PBE run on WGeSi [I4mm] (remark: without LO-TO splitting) finished: highest phonon wavenumber at q = 0 (without LO–TO splitting) = 360 1/cm
PBEsol run on RuCoAl2 [P4/mmm] (remark: without LO-TO splitting) finished: highest phonon wavenumber at q = 0 (without LO–TO splitting) = 387 1/cm